{"formula": "scandium indium aluminum carbide (Sc2InAlC)", "sg": "P4/mmm, tetragonal", "xc": "DFT (r2SCAN)", "a-axis length [Å]": 4.608, "unit-cell edge length c [Å]": 4.004}
{"formula": "Ni5Au4 intermetallic", "sg": "I4/mmm, tetragonal", "xc": "DFT-PBEsol", "heat of formation [eV atom⁻¹]": 0.1}